First-principles data

At the LAK on r2SCAN geometries level, a Ga atom (bonded to 5 O at 1.90 to 2.11 Å) in a-InGaZnO<sub>4</sub> model prepared by cooling at 270 K/ps (defect-free, melt-quenched sample 4) (remark: such values missed their lab check; a learned potential made the glass) shows a quadrupole coupling C_Q of ⁷¹Ga of -11.1 MHz.